We ran HSE06 on triclinic SnNi₂Na₃O₆ (P-1, No. 2) and found that its calculated energy band gap is 2.05 eV.
We ran r2SCAN on cubic SnCuRhZr (F-43m, No. 216) and found that its average Bader volume of Zr is 13.6 Å^3, its average Bader volume of Rh is 20.2 Å^3, its average Bader volume of Cu is 14.0 Å^3 and its average Bader volume of Sn is 19.2 Å^3.
We ran r2SCAN on tetragonal Pd₉Mn₂Mg (P4/mmm, No. 123) and found that its ρλ along the worst axis is 16.7 ×10⁻¹⁶ Ω m².
When Y2CoAuAl4 (Amm2) is calculated with r2SCAN, the free-carrier plasma energy without interband screening is 3.61 eV, the smallest eigenvalue of the unscreened plasma frequency tensor is 2.48 eV, the lowest plasmon frequency is 14.90 eV, the opaque-surface solar absorptance α_sol is 45 %, the visible light transmittance of a 10 nm film is 23 % and the width of the energy range where the principal components of Re ε differ in sign is 0.00 eV.
We ran r2SCAN on orthorhombic GaAu₈Sc₂ (Immm, No. 71) and found that its absorption cross section per unit volume of a small sphere in water from 400 to 700 nm is 19 μm²/μm³ and its absorption cross section per unit volume of a small sphere in water from 700 to 1350 nm is 4.1 μm²/μm³.
We ran r2SCAN on monoclinic Fe₂GeP (P2₁/c, No. 14) and found that its average Bader volume of Fe is 10.4 Å^3, its average Bader volume of Ge is 15.3 Å^3 and its average Bader volume of P is 13.7 Å^3.
When orthorhombic ordered KBr₀.₂₅Cl₀.₇₅ (Cmmm, No. 65) is calculated with r2SCAN+rVV10, the average K Bader charge is 0.85 e, the average Br Bader charge is -0.82 e and the average Cl Bader charge is -0.85 e.
When monoclinic HgC₄N₂H₄Cl₂ (C2/m, No. 12) is calculated with r2SCAN+rVV10, the hole mass along the b-axis is 0.85 mₑ, the hole effective mass at 15° from the normal to the ab plane is 2.4 mₑ and the hole effective mass at 15° from the a axis is 6.4 mₑ.